With r2SCAN meta-GGA, we obtain for Ru2TaGe (space group I4/mmm) a mean Bader charge on ruthenium atoms of -0.72 e, a mean Bader charge on tantalum atoms of 1.39 e and a mean Bader charge on germanium atoms of 0.05 e. With r2SCAN meta-GGA, we obtain for Mo2Mn4Al3C3 (space group C2/c) a mean Mo Bader volume of 15.3 Å3, a mean Mn Bader volume of 11.6 Å3, a mean Al Bader volume of 12.7 Å3 and a mean C Bader volume of 9.3 Å3. With r2SCAN meta-GGA, we obtain for Zr2VSi2 (space group P4/mbm) a main component Vzz of the EFG tensor at Zr of 2.43 ×10²¹ V/m², an asymmetry parameter of the electric field gradient at Zr of 0.04, a magnitude of e²qQ/h at the Zr site of 10.3 MHz, a max. NQR freq. (Zr) of 3.10 MHz, a main component Vzz of the EFG tensor at V of 1.11 ×10²¹ V/m² and an asymmetry parameter of the electric field gradient at V of 0.61. With r2SCAN meta-GGA, we obtain for KAsO2 (space group Pbcm) a K/μ of 1.63, a compressional wave velocity of 3.70 km s⁻¹, a transverse acoustic velocity of 2.15 km s⁻¹, an average sound speed v_avg of 2.39 km s⁻¹, a θD of 271 K and a κ_min of 0.65 W/(m K).